rev-vdW-DF2 gives solid FeMn(acac)3(hfac)2 (molecular crystal, space group P-1, 2 formula units per primitive cell, an ordered model of a disordered crystal) a mean Mn–O bond distance of 2.142 angstrom, a mean Fe–O bond distance of 2.025 angstrom, a shortest intermolecular oxygen–hydrogen contact distance of 2.43 angstrom, a shortest intermolecular d(H···H) of 2.16 angstrom, a shortest intermolecular fluorine–hydrogen contact distance of 2.43 angstrom and a shortest intermolecular iron–carbon contact distance of 4.05 angstrom.